DFT results

* wurtzite GaN (P6₃mc), B_Ga-Be_Ga associate, charge 0, spin 1/2, about Cs symmetry, nucleus: Ga with 4 N at 1.95 Å, 4.5 Å from the atom with the most spin, mean of 2 alike: HSE (remark: the isotropic part lacks core polarization) ⁶⁹Ga principal hyperfine coupling constant (smallest in magnitude) -3.76 MHz, ⁶⁹Ga A-tensor eigenvalue of intermediate magnitude -4.97 MHz, largest-magnitude principal value of the ⁶⁹Ga hyperfine tensor -5.25 MHz